formula & case & theory & remark & shortest bond length O-Hf [Å] & longest bond length O-Hf [Å] & bond length O-P (to the adsorbate) [Å] \\
\hline
clean m-HfO$_2$(-111) & surface O atom (bonded to 2 Hf, and to P of the adsorbate; 0.1 Å above the adsorbate-free surface's top heavy atom) beside reacted PCl3 (split into Cl2P (on Hf and O) and Cl (on Hf)), coverage 0.76 per nm² & r2SCAN+rVV10 & other products may be lower & 2.22 & 2.33 & 1.56 \\